Calculated properties

When ordered W0.75Mo0.25Se2 (P-6m2) is calculated with GFN1-xTB (tight binding) (remark: doubtful: it relaxed to a cell whose proportions differ from the given one's by over 8%), the theoretical direct gap Eg,dir is 1.300 eV.
When K2AgSb (Cmcm) is calculated with WC, the theoretical direct gap Eg,dir is 1.360 eV.
When Sr6S5Se (C2/m) is calculated with hybrid DFT (HSE06), the theoretical direct gap Eg,dir is 3.754 eV.
We ran HSE12s on Ge4SSeTe2 (R3m) (-1.5% biaxial strain parallel to (0001)) and found that its theoretical direct gap Eg,dir is 0.919 eV, its energy relative to the unstrained structure is 3.469 meV atom⁻¹ and its avg. in-plane stress (+ = tension) is -1.498 GPa.
When CaSnF6 (C2/m) is calculated with DSH, the theoretical direct gap Eg,dir is 12.96 eV.
When magnesium metavanadate (C2/m) (uniaxial strain ∥ [100]: -1.2%) is calculated with hybrid DFT (HSE06) (remark: doubtful: a label or description may not fit the structure that was computed), the theoretical direct gap Eg,dir is 4.324 eV.
We ran HISS+SOC on Ra3CaO4 (Cmmm) and found that its theoretical direct gap Eg,dir is 3.021 eV, its Hill shear modulus is 35.32 GPa, its VRH-averaged elastic modulus E is 91.92 GPa, its VRH Poisson's ratio is 0.301, its longitudinal sound speed in the polycrystalline material is 3.977 km/s and its vt (polycrystal) is 2.121 km/s.
When InGa5Te3Se3 (Cm) (uniaxial strain ∥ [010]: +2%) is calculated with r²SCAN+D3(BJ), the theoretical direct gap Eg,dir is 1.224 eV.